DFT results

1. MgCdTe2 [P-4m2], interstitial Na: r²SCAN+rVV10 (remark: may include the filling of a band) single-atom sodium binding energy in the host -0.57 eV, intercalation voltage for one added Na atom -0.57 V